Calculated properties

formula & case & theory & remark & −E$_{form}$ per atom of the adsorbed cluster, relative to isolated adatoms (positive = stable) [eV] & detachment energy of one atom to an isolated adatom [eV] & formation energy per atom relative to the bulk metal [eV] & E$_{b}$/n relative to isolated gas-phase atoms (positive = bound) [eV] & energy to split into supported clusters of 2 and 2 atoms [eV] \\
\hline
cluster of 4 copper atoms on the ruthenium (0001) surface with a quarter monolayer of oxygen ordered (2×2) in hcp hollow sites & lowest form found, unreacted with the surface & RPBE & the same calculation in r2SCAN+rVV10 missed its lab check; rests on an intact structure that is metastable against reacting with the surface & 0.19 & 0.30 & 0.53 & 2.50 & 0.54 \\